DFT results

Task: estimate the r²SCAN+rVV10 result for La3 S2 Te2 (C2/m).
Answer: main component V_zz of the EFG tensor at Te 0.81 ×10²¹ V/m², asymmetry parameter of the electric field gradient at Te 0.46, main component V_zz of the EFG tensor at S -0.39 ×10²¹ V/m², asymmetry parameter of the electric field gradient at S 0.97, magnitude of the S quadrupole coupling constant 0.662 MHz and S NQR frequency ν_NQR (highest line) 0.379 MHz

Task: estimate the r²SCAN+U result for Co1 O24 P6 Sn2 V3 (P1).
Answer: net magnetization 0.17 μ_B/atom